First-principles data

| Formula | System | Theory | Remark | C_Q (e²qQ/h) of ¹⁷O [MHz] |
|---|---|---|---|---|
| amorphous form of InGaZnO₄ | O atom (bonded to 2 In, 1 Ga and 1 Zn at 1.88 to 2.19 Å), defect-free, quenched sample 2 | r2SCAN with semicore states | such values missed their lab check; a learned potential made the glass | 2.47 |